AlCoRuTa [#99] was studied in DFT (LDA), where its formation energy equals -0.51 eV atom⁻¹.
ordered NbAs0.25P0.75 [#9] (Cc ordered phase, 50% dissimilar pairs) was studied in PET-MAD-S 1.6 (machine-learned potential), where its formation energy equals -1.02 eV atom⁻¹.
Ti2ZrN3 [#10] was studied in PET-OMAD-S (machine-learned potential), where its formation energy equals -1.91 eV atom⁻¹.
NbTaO5 [#11] was studied in MACE-MPA-0 (machine-learned potential), where its formation energy equals -2.88 eV atom⁻¹.
Y2Ca2CSb2 [#187] was studied in PET-MAD-S 1.6 (machine-learned potential), where its formation energy equals -0.64 eV atom⁻¹.
hafnium(IV) silicate (HfSiO4) [#216] was studied in PW91, where its formation energy equals -3.03 eV atom⁻¹. In the lab, HfSiO4 (hafnon (zircon structure), I41/amd) shows a formation enthalpy of -2050.6 kJ/mol (298 K, drop solution calorimetry).
ordered Mg0.8Zn0.2O [#71] was studied in PBE+D3, where its formation energy equals -2.54 eV atom⁻¹.
Within MACE-MPA-0 (machine-learned potential), AlGa5P5As [#8] is found to have a formation energy of -0.28 eV atom⁻¹.
GaIn3P2Sb2 [R3m] was studied in SevenNet-l3i5 (machine-learned potential), where its formation energy equals -0.11 eV atom⁻¹.
spinel cadmium indium selenide was studied in MACE-MPA-0 (machine-learned potential), where its formation energy equals -0.55 eV atom⁻¹.
Within DFT (PBE), AgMo [#65] is found to have a formation energy of 0.50 eV atom⁻¹.
FeLuGe [#62] was studied in DFT (PBE), where its formation energy equals -0.52 eV atom⁻¹.
Within rev-vdW-DF2, Ga3B3N5P [P3m1] is found to have a formation energy of 0.09 eV atom⁻¹.
ordered PdPtGe0.5Si0.5 [#187] was studied in DFT (LDA), where its formation energy equals -0.38 eV atom⁻¹.
Sn2NiCu5 [#38] was studied in PET-OMat-S (machine-learned potential), where its formation energy equals -0.03 eV atom⁻¹.
LaAlGa2O6 [R3] was studied in MACE-MPA-0 (machine-learned potential), where its formation energy equals -2.60 eV atom⁻¹.
Zr2Ti3 [R-3m] was studied in DFT (PBEsol), where its formation energy equals 0.12 eV atom⁻¹.
Within DFT (LDA), ordered PbCdS1.75Se0.25 [#8] (remark: doubtful: it includes the strain energy of another functional's geometry) is found to have a formation energy of -0.48 eV atom⁻¹.
Y2MgGeS6 [#187] was studied in DFT (LDA), where its formation energy equals -1.50 eV atom⁻¹.
InCa2PO2 [#139] was studied in MACE-MPA-0 (machine-learned potential), where its formation energy equals -1.75 eV atom⁻¹.
Cr4NdC [#65] was studied in DFT (PBE), where its formation energy equals 0.25 eV atom⁻¹.
ordered InSe0.5S0.5 [#187] was studied in PET-OMat-S+D3(BJ) (machine-learned potential), where its formation energy equals -0.54 eV atom⁻¹.
Ca2BaPAs [#99] was studied in PET-OMat-S+D3(BJ) (machine-learned potential), where its formation energy equals -1.00 eV atom⁻¹.
WSr2O5 [#62] was studied in revTPSS (remark: doubtful: it includes the strain energy of another functional's geometry), where its formation energy equals -2.68 eV atom⁻¹.
Within DFT (PBE), ordered GeS0.5Se0.5 [#166] is found to have a formation energy of -0.21 eV atom⁻¹.
CdPbSeTe [#160] was studied in WC (remark: doubtful: it includes the strain energy of another functional's geometry), where its formation energy equals -0.39 eV atom⁻¹.
NiPdIr2Si4 [#6] was studied in SevenNet-0 (machine-learned potential) (remark: doubtful: it relaxed to a cell whose proportions differ from the given one's by over 8%), where its formation energy equals -0.63 eV atom⁻¹.
FeCoNi2 [R-3m] was studied in AM05, where its formation energy equals 0.01 eV atom⁻¹.
Within MACE-MPA-0 (machine-learned potential), ordered InP0.375As0.625 [#6] (Pm ordered phase, 54% dissimilar pairs) is found to have a formation energy of -0.24 eV atom⁻¹.
Within DFT (PBE), VHfTe4 [#10] (remark: doubtful: it includes the strain energy of another functional's geometry) is found to have a formation energy of -0.57 eV atom⁻¹.
Al2B2N3P [#8] was studied in DFT (r2SCAN) (remark: doubtful: it includes the strain energy of another functional's geometry), where its formation energy equals -0.64 eV atom⁻¹.
TiTaCo2 [P4/mmm] was studied in DFT (r2SCAN) (remark: doubtful: it includes the strain energy of another functional's geometry), where its formation energy equals -0.18 eV atom⁻¹.